Computed values

Formula  Symmetry  Method  Formation enthalpy [eV per atom]
Mg<sub>2</sub>Zr<sub>2</sub>C  P-3m1  r²SCAN  -0.45
BaPbSnBi  Pmmm  r2SCAN+rVV10  -0.49
Th<sub>2</sub>Pb  P6<sub>3</sub>/mmc  r²SCAN  -0.31
Sr2Ca3Ge3  I-42m  r²SCAN  -0.70